Calculated properties

* alpha-Al2O3 in R-3c, La on Al's site next to interstitial O, charge -1, spin 1/2, about C1 symmetry, nucleus: Al with 6 O at 1.82 to 2.18 Å, 1.85 Å from the atom with the most spin: hybrid DFT (HSE06) (remark: this charge is never the stable one; the isotropic part lacks core polarization) ²⁷Al principal hyperfine constant A_ii (smallest in magnitude) -10.3 MHz, principal ²⁷Al hyperfine coupling of second-largest magnitude -12.5 MHz, principal ²⁷Al hyperfine coupling of largest magnitude -13.1 MHz
* CoSi in P2₁3, no. 198, B20 structure, (001)[110] slip system sheared, remaining stresses relaxed: DFT (r2SCAN) strain energy at 1.4% shear strain 0.8 meV atom⁻¹, strain energy at 3.5% shear strain 5.3 meV atom⁻¹, strain energy at 7% shear strain 21.4 meV atom⁻¹, strain energy at 10.5% shear strain 47.4 meV atom⁻¹, strain energy at 14% shear strain 82.4 meV atom⁻¹, strain energy at 17.5% shear strain 124.9 meV atom⁻¹
* MgZn₃Se₄ in P4̄3m, no. 215, Zr_Zn defect, alloy with ordered site occupancies: DD-RSH-CAM ZPL (h⁺ capture at q = +1) 1.72 eV, d_FC (hole capture, initial charge state +1) 0.40 eV, avg. phonon energy (h⁺ capture at q = +1) 27 meV, Huang–Rhys factor (lower bound) for hole capture in the +1 charge state 14.8, classical hole capture barrier (q = +1) 1.08 eV, emission peak energy for radiative hole capture in charge state +1 1.32 eV
* rutile TiO₂ in P4₂/mnm, no. 136, Os_Ti defect, charge +1, spin 3/2, about D2h symmetry, nucleus: O with 3 Ti at 1.95 to 1.96 Å, 4.08 Å from the atom with the most spin, mean of 8 alike: hybrid DFT (HSE06) Fermi contact hyperfine coupling a_iso of ¹⁷O -0.18 MHz, anisotropic part b of the ¹⁷O hyperfine interaction (A∥ = a_iso + 2b) -0.24 MHz, e²qQ/h for ¹⁷O 1.68 MHz, electric field gradient asymmetry parameter 0.89, ∫(ρ↑ − ρ↓) dV over the atom's Voronoi cell 0.002 electrons, l = 1 component of the spin population in the atom's PAW sphere 0.002 electrons
* clean (111) surface of Cu₂O, C atom (in CH3; bonded to 3 H, and to O of the surface) of reacted AlMe2Cl (split into CH3AlCl (on Cu and O) and CH3O (with O from the slab, with no bond to the surface)), adsorbed at an areal density of 0.81/nm²: r2SCAN ΔSCF on r2SCAN+rVV10 geometries (remark: not checked against measurements; another termination may be more stable; the surface is metastable, as it has a lower form; other products may be lower) ΔE_IS(C 1s) vs. C bonded to 3 H and Al in gaseous AlMe2Cl 2.89 eV
* amorphous InGaZnO₄ with 6.9 OH/nm², band of the antisymmetric Zn-O stretch of O bonded to two Zn and Zr (one mode per cell) at the reacting site before the step O-ZrCl3* + H2O → O-ZrCl2(OH)* + HCl (earlier: ZrCl4 binds at O-H and loses Cl as HCl), cell area 1.2 nm²: DFT (PBEsol) (remark: not checked against measurements; one small patch, and a learned potential made the glass; other bonds also changed, which the equation doesn't show; less sure, as it couples to atoms that were held; rough, from few k-points) IR band intensity per simulation cell (sum over both field directions parallel to the surface) 70 km/mol
* the gas-phase dissociative electron attachment e⁻ + W(CO)5(thf) → W(CO)5⁻ + THF, thf: tetrahydrofuran: B2GP-PLYP-D3(BJ)//ωB97X-D3(BJ) (remark: not checked against measurements) thermodynamic threshold (T = 0 K) -0.71 eV
* β-Si₃N₄(0001) with 6.0 surface NH₂ and 6.0 surface NH species per square nanometre, reaction N-SiH2Cl* + H → N-SiH2* + HCl (ligand's removal by a hydrogen atom; following N-H* + SiH2Cl2 → N-SiH2Cl* + HCl; the grafted Si is bonded to one NH of the surface), 1.50 nm² surface cell: transition-state theory on r2SCAN+rVV10 (remark: not checked against measurements; a lower path may exist) log10(rate/s⁻¹) per free site from the gas at 1 Torr, 100 °C -2.2, log10(rate/s⁻¹) per free site from the gas at 1 Torr, 200 °C -0.6, log10(rate/s⁻¹) per free site from the gas at 1 Torr, 300 °C 0.5, log10(rate/s⁻¹) per free site from the gas at 1 Torr, 400 °C 1.2, log k (base 10, s⁻¹) referenced to the adsorbed state, T = 100 °C 3.3, log k (base 10, s⁻¹) referenced to the adsorbed state, T = 200 °C 5.3